Hg₃BeS₂Se₂ [Fmm2, no. 42] by B3PW91 -> energy of mixing from Be2SSe and Hg2SSe in the P-4m2 structure 26.31 meV/atom